Computed values

1. Co2 Ir9 Rh1 (P4/mmm): MACE-MPA-0 (machine-learned potential) (remark: without LO-TO splitting) highest-frequency Γ mode without LO–TO splitting 200 cm⁻¹
2. C18H16S2 (P21/c), at 4.5 GPa: HSEsol theoretical minimum vertical band gap 3.218 eV